Calculated properties

Formula & Symmetry & Case & Functional & Remark & Result \\
\hline
BaAg$_{2}$HfTeS$_{2}$Se & P1, No. 1 & - & DFT (r2SCAN) & doubtful & harmonic average of the effective mass of holes over crystal directions 0.705 m₀ \\
ScAlO$_{3}$ & P2$_{1}$/m, No. 11 & - & DFT (r2SCAN) & - & enthalpy of formation -3.56 eV atom⁻¹ \\
MgCd$_{2}$SSe$_{2}$ & Imm2, No. 44 & - & hybrid DFT (HSE06) & - & B$_{0}$ 53 GPa \\
TaMoC2 & P-6m2 & +2.25% shear strain between [0001] and [11-20] & hybrid DFT (HSE06) & - & computed energy gap 0.00 eV \\